Computed values

BC8 tin
functional: LDA
remark: doubtful: it includes the strain energy of another functional's geometry
energy relative to the diamond cubic phase: 63.49 meV per atom